At the PBEsol on r2SCAN geometries level, dissolved Ga in TiN [Fm-3m] (rich limits set by the pure elements or spontaneous vacancies, ignoring other compounds) (remark: the same calculation in r2SCAN missed its lab check) shows an equilibrium activation energy Q for diffusion via N vacancies in the Ti-rich limit, measured from its lowest-energy site of 4.00 eV and an activation energy for N-vacancy-mediated diffusion at equilibrium under N-rich conditions, referenced to the most stable site of 11.62 eV.